NiScGaO4 (space group #74) by r²SCAN+U → electron effective mass 0.48 mₑ
Bi2GeS4 (space group #62) by r²SCAN+rVV10 → electron effective mass 0.35 mₑ
C12H8CoCuN8O4 (space group #15) by r²SCAN+rVV10 → electron effective mass 24.00 mₑ
C4H9N9O5 (space group #2) by r²SCAN+rVV10 → electron effective mass 33.00 mₑ
C18H19N (space group #5) by r²SCAN+rVV10 → electron effective mass 11.00 mₑ
Ra2RhNbO6 (space group Fm-3m) by r2SCAN → electron effective mass 0.43 mₑ
La2S3 (space group Pnma) by r²SCAN+rVV10 → electron effective mass 0.62 mₑ
SrNb6O16 (space group Amm2) by r2SCAN → electron effective mass 0.79 mₑ
BaCuHgF6 (space group #5) by r2SCAN → electron effective mass 16.00 mₑ
CsKIrF6 (space group #149) by r2SCAN → electron effective mass 38.00 mₑ
ZnTe (space group P-3m1) by r²SCAN+rVV10 → electron effective mass 0.17 mₑ; vs experiment: ZnTe (cubic, F-43m): electron mass = 0.122 m_e
LiH2As3O9 (space group #14) by r2SCAN → electron effective mass 0.60 mₑ
Na6W6O19(SeO3)2 (space group #5) by r2SCAN → electron effective mass 11.00 mₑ
Cs2IrCl4F2 (space group #12) by r²SCAN+rVV10 → electron effective mass 20.00 mₑ
FrV(SO4)2 (space group #147) by r²SCAN+U → electron effective mass 6.20 mₑ
C18H32N8O2 (space group #2) by r²SCAN+rVV10 → electron effective mass 31.00 mₑ